First-principles data

[DFT-r2SCAN] Mg_Ni substitutional defect at the (110) twin boundary of MnP-type NiSi, 1.47 solutes per nm² of boundary: shortest Mg-Si distance = 2.49 Å, shortest Mg-Ni distance = 2.62 Å, Bader charge of the Mg solute = 1.60 e, expansion normal to the boundary, relative to the clean one = 0.10 Å